DFT results

| crystal | symmetry | functional | atomic volume [A^3/atom] |
|---|---|---|---|
| La2CuIrO6 | C2/m | r2SCAN | 12.6 |
| Ba2BiGe2 | No. 127 | r2SCAN+rVV10 | 31.9 |
| AgHfInS3 | No. 63 | r2SCAN | 23.3 |
| CaCl5FeK | No. 15 | r2SCAN+U+rVV10 | 28.4 |